First-principles data

crystal & space group & case & functional & remark & result \\
\hline
LiNbO3-type ZnSnO3 & R3c & - & PBEsol+D3 & - & formation enthalpy -1.68 eV atom⁻¹ \\
SnSb$_{3}$ & R$\bar{3}$m & aluminum-on-antimony substitution, 1 of 24 replaced & BEEF-vdW & doubtful: it includes the strain energy of another functional's geometry & substitution energy E$_{sub}$ 0.83 eV \\